DFT results

wurtzite AlN (P6_3mc), complex of titanium incorporated on the aluminum sublattice and carbon incorporated on the nitrogen sublattice, charge +1, spin 1/2, about C3v symmetry, nucleus: N with 1 Ti at 1.92 Å and 3 Al at 1.92 to 1.93 Å, 3.15 Å from the atom with the most spin, mean of 3 alike | HSE06 | ¹⁴N A-tensor eigenvalue of smallest magnitude: -0.68 MHz | intermediate-magnitude principal value of the ¹⁴N hyperfine tensor: -0.81 MHz | principal ¹⁴N hyperfine coupling constant of largest magnitude: -0.90 MHz | part of the ¹⁴N hyperfine constant a_iso due to core-electron spin polarization: 0.42 MHz
α-cristobalite SiO2(101) surface with a single-silanol density of 4.9 nm⁻², reaction O-GaEt2* + O3 → O-GaEt(CH2CH2-OOOH)* (oxidant's insertion; following O-H* + GaEt3 → O-GaEt2* + C2H6; the grafted Ga is bonded to one O and one OH of the surface), 1.63 nm² slab cell | r2SCAN+rVV10 | Bader charge on the reacting C atom in the transition state: -0.10 e | Bader charge on the reacting H atom in the transition state: 0.34 e
amorphous Ru54Al36C10 (a-Ru54Al36C10), generated by melt quenching | PBEsol (remark: a learned potential made the glass) | typical spacing between each carbon atom and the closest other carbon atom: 3.24 angstrom | typical C-to-nearest-Al distance: 2.28 angstrom | typical C-to-nearest-Ru distance: 1.97 angstrom | typical spacing between each aluminum atom and the closest other aluminum atom: 2.69 angstrom | typical Al-to-nearest-Ru distance: 2.49 angstrom | typical spacing between each ruthenium atom and the closest other ruthenium atom: 2.59 angstrom
amorphous In-Zn-O with In:Zn = 1:5, Zn atom (bonded to 4 O; 3.39 Å from the defect) at an O vacancy holding one H (charge +1; as H on metal; the missing O was bonded to 2 In and 2 Zn; nearest metals Zn at 2.0 Å, Zn at 2.0 Å, In at 2.2 Å, In at 2.9 Å and Zn at 3.2 Å) | HSE06 on r2SCAN geometries (remark: such values missed their lab check; a learned potential made the glass) | C_Q(⁶⁷Zn): 20.9 MHz
In-Ga-Zn oxide (amorphous, 2:3:1 metal atomic ratio), O atom (bonded to 1 Ga and 2 Zn; to 1 In, 1 Ga and 2 Zn without the defect; 3.01 Å from the defect) at interstitial H (charge +1; as a hydroxyl; nearest metals Ga at 2.3 Å, Ga at 2.5 Å, Ga at 2.5 Å, Ga at 2.9 Å and Zn at 3.0 Å) | r2SCAN (remark: such values missed their lab check; a learned potential made the glass; includes a lasting rearrangement of the glass; the sign means little, as η is near 1) | ¹⁷O quadrupole coupling constant (C_Q): -3.09 MHz | EFG asymmetry parameter η: 0.95
O_i in a-In-Ga-O (In:Ga = 2:1), site where the defect resides as a peroxide in charge state 0, first O coordinated by In (2.18, 2.23, 2.26 Å), second O by In (2.17, 2.43, 2.56 Å) | HISS (remark: a learned potential made the glass; not checked against measurements, and a related check on crystals missed; a single hole may be bound too weakly; one site in one model; a lower form of another sort isn't counted) | double acceptor level (2−/−) below Ec: 2.23 eV | double acceptor level (2−/−) above Ev: 1.28 eV
aqueous [Pt(CH3N5)(OH)4(H2O)] complex, octahedral, singlet, ligand bound by 1 ring N, protonated at ring N; ligand, in any protonation state: 5-aminotetrazolate | ωB97M-V/SMD//B3LYP-D4 with no outer waters | q_IAO(Pt): 1.70 e | intrinsic atomic orbital charge on the 5-aminotetrazolate ligand: 0.25 e | ⟨q_IAO⟩ of the OH ligands: -0.54 e | sum of IAO atomic charges over the coordinated water molecule: 0.20 e | partial charge on the most positive H atom from intrinsic atomic orbital analysis: 0.446 e
clean alpha-Al2O3 (1-102), ordered monolayer of C6H6O (R-OH → RO* + H*, R = phenyl, H* on a surface anion), 2.74 molecules/nm², 2 per cell | BEEF-vdW on rev-vdW-DF2 geometries (remark: not checked against measurements) | per-molecule reaction energy ΔEr (from the uncoated surface and gaseous reactant, ΔEr < 0 favorable): -1.69 eV
polar orthorhombic (Pca21) Hf0.5Zr0.5O2 with Al on 9.38% of the cation sites and V on 9.38% of the cation sites, stress-free, one quasi-random Hf13Zr13Al3V3O64 cell | r2SCAN+rVV10 | crystal volume per cation-sublattice site: 33.02 Å³ | average anion off-centring along the polar direction, relative to the fluorite sites: 0.183 angstrom
an antiparallel bilayer of GaSe-type AlSe in AbbA BaaB stacking, sites lettered from the bottom, anions in capitals | rev-vdW-DF2 (remark: not checked against measurements; sensitive to the choice of valence shells) | interlayer distance between facing atomic planes: 3.299 angstrom
aqueous conversion of [Co(CH2N5)(OH)(H2O)4]⁺ (octahedral, singlet, ligand bound by 1 ring N) to [Co(CH3N5)(OH)2(H2O)3]⁺ (octahedral, singlet, ligand bound by 1 ring N, protonated at ring N), balanced by liquid water; ligand, in any protonation state: 5-aminotetrazolate | PBE0-D3(BJ)/SMD//B3LYP-D4 with no outer waters (remark: not checked against measurements; a structure keeps a stray imaginary mode) | standard Gibbs energy difference (products − reactants) at 25 °C: 0.9 kJ mol⁻¹
Ge/Ce co-substituted Pca2₁ Hf0.5Zr0.5O2 (Ge on 6.25% of cation sites, Ce on 6.25% of cation sites), fully relaxed, one Hf14Zr14Ge2Ce2O64 special quasirandom structure (SQS), single-domain, x_1 along the long axis and x_3 along P, with P referenced to fluorite | HSE06 (remark: not checked against measurements) | piezoelectric strain coefficient d33,f of a laterally clamped film, along c: -4.73 pm/V
amorphous In-Zn-O with In:Zn = 1:3, O atom (bonded to 4 Zn; 3.06 Å from the defect) at interstitial H (charge -1; as H on metal; nearest metals Zn at 1.6 Å, Zn at 1.7 Å, Zn at 2.7 Å, In at 2.9 Å and Zn at 3.2 Å) | HSE06 on r2SCAN geometries (remark: such values missed their lab check; a learned potential made the glass; usually not the lowest form at this charge; includes a lasting rearrangement of the glass; the sign means little, as η is near 1) | ¹⁷O quadrupole coupling constant (C_Q): 1.27 MHz
monoclinic ZrO2, strontium incorporated on the zirconium sublattice, total magnetization (μB): 2 for q = +2, 1 for q = +1, metastable minimum for q = +1 | r2SCAN (remark: the same atoms are lower as another defect; one charge would lose its carrier to a band; such energies were too low in their lab check) | vertical transition energy for radiative electron capture, initial charge state +2: 3.79 eV
α-quartz GeO2 (P3121), Hf on Ge's site next to Si on Ge's site, charge +1, spin 1/2, about C1 symmetry, nucleus: Ge with 4 O at 1.73 to 1.74 Å, 4.4 Å from the atom with the most spin | HSE06 (remark: HSE06, which gave the structure, may spread the hole too far; the isotropic part lacks core polarization) | ⁷³Ge Fermi contact hyperfine interaction: 1.35 MHz | ⁷³Ge dipolar hyperfine constant T (A∥ = a_iso + 2T): -0.03 MHz
ferroelectric orthorhombic HfO2, complex of a native oxygen interstitial and titanium incorporated on the hafnium sublattice, charge state 0, 3-fold coordinated O site, C1 symmetry | PBEsol at r2SCAN's lattice (remark: the structure may be metastable in r2SCAN) | O–O bond length at the defect: 1.435 angstrom